At the r2SCAN level, the H-Hf pair (H_i–Hf_Al) in wurtzite aluminium nitride (space group P63mc) (charge 0) (remark: such values missed their lab check, which had only other elements) shows a ΔEB(Al 2p) w.r.t. perfect bulk (initial-state approx., 1 atom, 5.3 Å from defect center) of 0.24 eV. According to HSE06, an interstitial Ti atom (Ti_i) in Al2SbAs (space group P-4m2) (an ordered alloy) (remark: a lower state may be missing; this method missed its lab check on levels) has a zero-phonon line for electron capture in charge state +2 of 0.83 eV, a dFC (electron capture, initial charge state +2) of 0.12 eV, a mean phonon energy ħω for electron capture at q = +2 of 35 meV, a lower limit on the Huang–Rhys factor for electron capture by a center of charge +2 of 3.4, a configuration-coordinate crossing-point barrier for electron capture by the +2 charge state of 1.07 eV and a peak photon energy emitted if electron capture by the +2 charge state is radiative of 0.71 eV. According to r2SCAN+rVV10, polar orthorhombic (Pca21) ZrO2 with N on 1.56% of the anion sites and H on 1.56% of the anion sites (stress-free, Zr32O62NH cell) has a density ρ of 6.006 g/cm3 and an effective frequency of the polar phonons of 312 1/cm. At the r2SCAN+rVV10 level, a C atom (bonded to H, C and N; 1.6 Å above the adsorbate-free surface's top heavy atom) of intact adsorbed imidazole on hydroxylated monoclinic ZrO2(-111), with 4.5 bridging OH per nm² (coverage 0.75 per nm²) shows a C–H bond length of 1.08 Å, a C–C bond length of 1.36 Å and a C–N bond length of 1.38 Å. At the binary-encounter-Bethe (BEB) theory on Hartree-Fock orbitals with an ωB97M-V threshold level, gaseous Zn(O2CH) (name: (formato)zinc) (remark: this method missed its lab check) shows a maximum total electron ionization cross section σ_max of 7.12 Å². According to r2SCAN, an O atom (bonded to 2 In and 1 Ga; to 3 In and 1 Ga without the defect; 2.91 Å from the defect) at an O vacancy holding one H (charge -1; as H on metal; the missing O was bonded to 2 In and 1 Ga; nearest metals Ga at 1.9 Å, In at 2.3 Å, In at 2.5 Å, In at 3.6 Å and Ga at 3.7 Å) in amorphous indium-gallium oxide (1:1 In:Ga) (remark: such values missed their lab check; a learned potential made the glass; it may ionize in a larger cell; metals trap two of the electrons, and in HSE06 such forms are almost never as stable as charge +1) has an oxygen-17 quadrupolar coupling C_Q of 3.53 MHz and an EFG asymmetry parameter η of 0.80. According to rev-vdW-DF2, the band of the symmetric C-H stretch of CH3 bonded to O (the lower in wavenumber of 2 such; one mode per cell) at the reacting site after the step O-H* + O-Hf(OMe)3* → (O)2Hf(OMe)2* + MeOH (earlier: Hf(OMe)4 monomer binds at O-H and loses OMe as MeOH) on amorphous SiO2 surface with 4.1 OH groups per nm² (1.5 nm² cell) (remark: one small patch, and a learned potential made the glass; the product may have lower forms) has a mean bond distance of the stretching bonds of 1.110 Å. According to HSE06 on r2SCAN geometries, an O atom (bonded to 4 In; 2.69 Å from the defect) at an O vacancy holding one H (charge +1; as H on metal; the missing O was bonded to 4 In; nearest metals In at 2.1 Å, In at 2.2 Å, In at 2.2 Å, In at 2.4 Å and In at 3.8 Å) in amorphous indium-zinc oxide (5:1 In:Zn) (remark: such values missed their lab check; a learned potential made the glass; includes a lasting rearrangement of the glass) has an oxygen-17 quadrupolar coupling C_Q of -2.56 MHz. At the r2SCAN+rVV10 level, a surface O atom (bonded to H and Hf, and to Hf of the adsorbate; accepting an H bond from O, donating an H bond to O; 2.3 Å below the adsorbate-free surface's top heavy atom) beside the adsorbed product of the step O-H* + O-Hf(C5H5)(NMe2)2* → (O)2Hf(C5H5)(NMe2)* + HNMe2 (earlier: HfCp(NMe2)3 binds at O-H and loses NMe2 as HNMe2) on amorphous HfO2 with a surface OH density of 6.7 nm⁻² (coverage 0.84 per nm²) (remark: one small patch, and a learned potential made the glass; the product may have lower forms) shows an O–H bond length of 0.97 Å, an O–Hf bond length of 2.33 Å, an O–Hf bond length to the adsorbate of 2.15 Å, a H···acceptor distance of the hydrogen bond accepted from O of 1.78 Å and a donated H-bond length (H···O) of 2.22 Å. At the r2SCAN+rVV10 level, pristine (2×2) adatom–rest-atom Si(111) slab after HF adsorption at 3.9 per nm² (1.53 nm² cell) (remark: a rebuilt layer, which a real surface needn't reach; from a provisional projection) shows an average H–Si ICOHP of added H bonded to 1 Si of -6.01 eV and an ICOBI-derived mean bond order of H–Si bonds formed by added H having 1 Si in the first coordination shell of 0.94. According to rev-vdW-DF2//r2SCAN+rVV10, the removal of one surface atom as TiBr4(g) on reconstructed C54 TiSi2(001) slab with 11.5 Br per nm² adsorbed (1.57 nm² cell) (remark: not checked against measurements; a rebuilt layer, which a real surface needn't reach; an upper bound) has an E_removal (easiest site found, any ligands from the surface) of 0.34 eV. According to HSE06, the Zn-Fe pair (Zn_Ga–Fe_Ga) in wurtzite gallium mononitride (in its lowest form at each charge) (remark: its two charges lie on unlike sites or axes; not checked against measurements) has an E(0/-1) - E_VBM of 0.70 eV, a pressure coefficient of ε(0/-1) − EV of 6 meV/GPa and a rate of change with pressure of EC − ET for the (0/-1) level of 32 meV/GPa.